Computed values

crystal & space group & system & theory & remark & result \\
\hline
PbZnO2 (lead zinc oxide) & P4mm, no. 99 & 2D sheet, 3 layers & DFT (LDA) & doubtful: the gap is so narrow that the bands may be inverted & hole mass (harmonic mean over directions) 0.547 m_e \\
Bi2Sb2Se3Te3 & - & 2D sheet & HSE06@PBE & doubtful & electron affinity 4.8 eV \\
ZrTiN2 (zirconium titanium nitride) & P4/mmm, no. 123 & Va_{Ti} (q = 0), 32-atom cell, from the pure elements & MACE-MPA-0 (machine-learned potential) & - & formation energy 2.5 eV \\
AlTaO4 & Pbcn & (010) surface, 5.6 Å film & DFT-PBEsol & - & theoretical smallest direct gap 4.455 eV \\
HfZr3Se7S & C2, no. 5 & - & PET-OMAD-S (machine-learned potential) & - & formation energy -1.2 eV per atom \\
NbSiC2 & P3m1, no. 156 & Si_{Nb} (q = 0), 36-atom cell, from the pure elements & MACE-MPA-0 (machine-learned potential) & - & formation energy 0.0 eV \\
millerite (nickel monosulfide) & R3m, no. 160 & (11-20) surface plane, 18.8 Å film & DFT-PBEsol & - & mean distance to the nearest neighbour 2.198 Å; distance between the film's outermost nuclei 17.46 Å; shortest distance between two atoms 2.163 Å \\
magnesium germanium nitride (MgGeN2) & P3m1, no. 156 & (11-20) surface plane, 4.9 Å film & PBE+D3 & - & ionization energy 5.2 eV \\
Ni2Cu3 intermetallic & R-3m, no. 166 & - & DFT-PBEsol & - & volume 11 Å³ per atom \\
MoWO6 & P4mm & Nb substituting for Mo, 1 in 4 & LAK & doubtful: it includes the strain energy of another functional's geometry & substitution energy -0.2 eV \\
cubic gallium(III) nitride & - & (110) surface plane, 9.7 Å film & PET-OMAD-S (machine-learned potential) & - & surface energy 1.9 J/m² \\
h-magnesia & P63/mmc, no. 194 & (10-10) surface plane, 15.2 Å film & DFT-PBE & - & mean distance to the nearest neighbour 2.013 Å; distance between the film's outermost nuclei 13.16 Å; shortest distance between two atoms 1.977 Å \\